DFT results

heavily doped Ge (Fd-3m) with As substituting for 0.781% of the host atoms (3.4×10²⁰ cm⁻³), neutral dopants on a regular lattice, r2SCAN cell of the dopant-free crystal, SOC off, L valley used for the CBM
functional: TASK on r2SCAN geometries
remark: not checked against measurements
conduction band energy at the Γ point with respect to the CBM in the pristine host: -0.077 eV
conduction valley shift (E_Γ − E_c)_doped − (E_Γ − E_c)_undoped: -0.016 eV
energy of the conduction-band valley 0.81 of the way from the zone centre to X in the undoped crystal, measured from the conduction-band edge: 0.439 eV
(E_Δ − E_c)_doped − (E_Δ − E_c)_undoped for the conduction valley at k = 0.81 ΓX: -0.005 eV